| crystal | symmetry | system | theory | remark | result |
|---|---|---|---|---|---|
| low-density amorphous InGaZnO₄ (4.75 g/cm³) | - | 96 O atoms, sample 5, generated by quenching, no defect introduced | HSE06 on r²SCAN geometries | such values missed their lab check; a learned potential made the glass | overall mean magnitude of the ¹⁷O NMR quadrupolar coupling C_Q 4.12 MHz; average absolute ¹⁷O NQCC (C_Q) across the 66 sites bonded to 3 metal cations 4.83 MHz; average absolute ¹⁷O NQCC (C_Q) across the 30 sites bonded to 4 metal cations 2.56 MHz |
| a-SiO₂ (4.1 OH/nm²) | - | reaction O-[C3H9Si]* + Hf(MeCp)2Me(OMe) → O-Hf(MeCp)2(OMe)* + [C3H9Si]Me (Hf(MeCp)2Me(OMe) = methoxo(methyl)bis(methylcyclopentadienyl)hafnium) at a full inhibitor layer of (dimethylamino)trimethylsilane (bound by SiMe3(NMe2) + H* → SiC3H9* + C2H7N; 2.8 per nm²), less one molecule per cell,, 1.45 nm² supercell | r²SCAN+rVV10 | not checked against measurements; an unconfirmed saddle; one patch of a glass that a learned potential made; the slab has a lower form | apparent barrier (transition state vs. separated reactants) 1.36 eV; activation energy E_a referenced to the adsorbed state 2.35 eV |
| Mo5Si3 | I4/mcm | Si vacancy, site of multiplicity 4 and symmetry 422 | r²SCAN + dilute-defect thermodynamics with r²SCAN vibrations | this method missed its lab check on diffusion in compounds | log₁₀ of the thermal-equilibrium defect concentration per lattice site at 400 °C at exact stoichiometry -11.9; log₁₀ of the thermal-equilibrium defect concentration per lattice site at 400 °C for an 0.2 at.% Mo excess -7.9; log₁₀ of the thermal-equilibrium defect concentration per lattice site at 400 °C for an 0.2 at.% Si excess -16.4 |
| near-interfacial V_Si center in a SiO₂-on-Si(110) stack | - | 2.9 Å into the Si from interface 1, at a site bonded to 4 Si | r2SCAN | one site in one model; shallow levels aren't counted | most stable defect charge state with the Fermi energy at the top of the silicon valence band 0.00 e; thermodynamically stable charge state for E_F at the Si CBM -1 e |
| RhF(CO)₂⁻ formation through loss of neutral CO in DEA to gaseous RhF(CO)₃ | - | - | CCSD(T)//ωB97X-D3(BJ) | not checked against measurements | E_th (thermochemical, 0 K) -0.79 eV |
| gas-phase dissociative electron attachment e⁻ + SiCl3(NEtMe) → SiCl3⁻ + NEtMe | - | - | B2GP-PLYP-D3(BJ)//ωB97X-D3(BJ) | not checked against measurements | E_th (thermochemical, 0 K) 1.30 eV |
| AlN | P63mc | recoiling Al atom, wurtzite structure, bonded to 4 N, 192-atom cell at 0 K, kicked about 3° off the line of one of its bonds, towards that neighbour, 3° from pointing at a bonded neighbour, 108° from the c axis, on a line that passes 0.1 Å from the N atom 1.9 Å ahead, one trajectory after a recoil of 20.6 eV | HSE06 on r²SCAN geometries | not checked against measurements | max. PE over trajectory frames (perfect lattice taken as zero) 15.62 eV |
| near-surface diffusion of atomic B into the Mo(110) slab | - | 1.8 × 10¹⁴ B atoms/cm², from the preferred adsorption site to the preferred site up to 2.15 Å below the surface | rev-vdW-DF2 + harmonic transition-state theory | not checked against measurements | log₁₀[k(200 °C)/s⁻¹] 1.7; log₁₀[k(300 °C)/s⁻¹] 3.7; log₁₀[k(400 °C)/s⁻¹] 5.0 |
| amorphous In-Zn oxide (In:Zn = 2:1) | - | O atom (neighbours Zn at 2.09 Å (which has 4 O), In at 2.14 Å (3 O), In at 2.18 Å (6 O), In at 2.26 Å (6 O); 3.02 Å from the defect) at an O vacancy (charge +1; the missing O was bonded to 3 In; nearest metals In at 2.0 Å, In at 2.1 Å, In at 2.9 Å, In at 3.2 Å and In at 3.7 Å) | HSE06 on r²SCAN geometries | not checked against measurements; a learned potential made the glass; it may ionize in a larger cell; this form is never the stable one in HSE06 | ¹⁷O Fermi contact term -56.8 MHz; smallest-magnitude principal component of the oxygen-17 hyperfine interaction -49.5 MHz; intermediate-magnitude principal value of the ¹⁷O hyperfine tensor -49.7 MHz; largest-magnitude principal value of the ¹⁷O hyperfine tensor -71.1 MHz |
| Ru(Me-amd)(CO) adsorbed on Ru(10-15) | - | Me-amd: N,N'-dimethylacetamidinate | rev-vdW-DF2 | - | adsorbate Ru–C bond length 2.03 Å; adsorbate C–O bond length 1.19 Å |
| gaseous WCl5(OEt)⁻ | - | doublet, anion of: pentachloro(ethoxo)tungsten | ωB97X-D3(BJ) | - | center-to-ligand d_min(W–Cl) 2.328 Å; longest center-to-ligand W–Cl distance 2.388 Å; d(W–O) 1.822 Å; min ∠Cl-W-Cl 87 °; largest ∠Cl–W–Cl 179 °; smallest ∠(Cl–W–O) 86 ° |
| antipolar orthorhombic (Pbca) Hf0.5Zr0.5O2 with La on 6.25% of the cation sites and compensating vacancies on 1.56% of the O sites | - | clamped to the polar phase's (111) plane at 0% biaxial strain, in its own lowest orientation, one quasi-random Hf15Zr15La2O63 cell | r²SCAN+rVV10 | - | volume per cation site 33.92 Å3; (σ_xx + σ_yy)/2 with z along the plane normal, tensile positive 0.0 GPa |
| clean IrO₂(110) | - | etch step HBr(g) → Br (on 1 Ir) + H (on 1 O) (HBr splitting its H-Br bond, starting over Ir and O), 1.20 nm² surface cell | RPBE//r²SCAN+rVV10 | not checked against measurements | reaction energy ΔE_r from the isolated reactants to the product -2.20 eV |
| amorphous mixed oxide of indium, gallium and zinc in the atomic proportions 4:1:1 | - | O atom (neighbours Ga at 1.85 Å (which has 5 O), In at 2.03 Å (4 O), In at 2.14 Å (6 O)), defect-free, melt-quenched sample 2, broadened by 1 eV, energy scale aligned to the experimental peak of ZnO | r²SCAN with half a core hole | not checked against measurements; a learned potential made the glass | σ_peak (O K-edge absorption, 1st of 3 peaks) 1.05 Mb; oxygen K-edge photoabsorption cross section at peak 2 of 3 0.89 Mb; absolute height of the 3rd of 3 oxygen K-edge absorption peaks 0.80 Mb |
| amorphous mixed oxide of indium, gallium and zinc in the atomic proportions 10:1:1 | - | Zn atom (bonded to 4 O; 2.52 Å from the defect) at interstitial H (charge -1; as a hydroxyl; nearest metals Zn at 2.5 Å, In at 2.6 Å, In at 2.6 Å, In at 3.0 Å and In at 3.3 Å) | HSE06 on r²SCAN geometries | such values missed their lab check; a learned potential made the glass; it may ionize in a larger cell; metals trap two of the electrons, and in HSE06 such forms are almost never as stable as charge +1 | electric quadrupole interaction constant C_Q(⁶⁷Zn) 35.8 MHz |
| F on Se's site in free-standing monolayer 2H-MoSe2 | - | - | HSE06 | not checked against measurements | formation energy for charge state q = 0, with μ_Se from solid Se and the other species referenced to F₂ gas -0.51 eV |
| MoO2Cl2 adsorbed on bare TiN(111), ending in Ti | - | coverage 1.08 per nm², intact | r²SCAN+rVV10 | partly dissociated, with a bond stretched by over 18%; the slab's magnetism is unchecked; the slab's magnetism is probably much exaggerated; at best metastable, as a reacted form is lower in r2SCAN+rVV10 | deformation energy of the surface 0.57 eV; E_def(adsorbate) 7.79 eV; interaction energy between the deformed adsorbate and the deformed surface -16.35 eV; non-local van der Waals contribution to the adsorption energy -0.58 eV; change in zero-point energy upon adsorption -0.01 eV; highest harmonic vibrational frequency of the adsorbate 513 cm⁻¹ |
| adsorbate-free W (110) facet | - | C atom (bonded to O and 2 C, and to W of the surface) of intact adsorbed acetylacetone (enol), surface coverage 0.88 nm⁻² | r²SCAN+rVV10 | - | d(C–O) 1.39 Å; shortest C–C bond 1.44 Å; max. C-C bond distance 1.50 Å; length of the C-W bond to the substrate 2.42 Å; z coordinate relative to the highest non-hydrogen atom of the slab without adsorbate 2.1 Å |
| Ga1 N1 | - | F_N–B_Ga center, charge +2, Cs symmetry, local vibrational mode: the 7th highest of 9, in a phonon gap | r2SCAN | its lab check passed, but had no case like this | harmonic wavenumber ν̃ 429 cm⁻¹; harmonic wavenumber ν̃ after ¹¹B → ¹⁰B isotope substitution of the defect boron atom 434 cm⁻¹ |
| otherwise H-terminated Si(110) | - | band of the bend of SiH bonded to three Si (2 modes per cell) at the reacting site after the step SiH2CH3* → SiH* + CH4(g) (at two bonded surface atoms (Si-SiH2CH3 and Si-H)), cell area 1.3 nm² | PBEsol | the product may have lower forms | intensity-weighted band center in the harmonic approximation 585 cm⁻¹ |
| Si0.5Ge0.5(100)-(2×1), with one H on each dimer atom | - | etch step (*Ge)2SiH2 → the surface without it + SiH2(g) (SiH2 leaving; once the site has reacted with 1 H2), at the Si that starts bonded to H at 1.49, H at 1.49, Ge at 2.38 and Ge at 2.38 Å, whose 2.38 Å bond breaks, 1.22 nm² cell | rev-vdW-DF2//r²SCAN+rVV10 | r2SCAN+rVV10 missed its lab check on barriers; no saddle was found; one random arrangement of the alloy | activation energy E_a 3.82 eV |
| reaction CH3NH* → CH3N* + H* on Si-terminated ZrSi2(021) (axes c < a < b) | - | - | harmonic transition-state theory on rev-vdW-DF2 | this method missed its lab check on barriers | log10(k_f/s⁻¹) at 200 °C 1.7; log10(k_f/s⁻¹) at 300 °C 3.7; log10(k_f/s⁻¹) at 400 °C 5.1; log10 of the reverse rate constant in s⁻¹ at 300 °C, per site at unit coverages 1.5 |
| an adlayer of atomic N on Si-terminated IrSi(011) (axes b < a < c) | - | 1.57 nm² cell | rev-vdW-DF2 | not checked against measurements; the surface itself rearranges; at best metastable in rev-vdW-DF2; the thin slab's top layer has slid | adlayer formation energy per adsorbate at 10.2/nm², with gas-phase N₂ as the reference state 0.64 eV; adlayer formation energy per adsorbate at 11.4/nm², with gas-phase N₂ as the reference state 0.66 eV |
| interstitial H in amorphous Ga-Zn oxide (Ga:Zn = 5:1) | - | charge 0, with H bonded to Zn at 1.86 Å, Ga at 1.94 Å, Ga at 2.19 Å, and 2.13 Å from the nearest O | r2SCAN | a learned potential made the glass | net atomic charge of H from Bader analysis -0.11 e |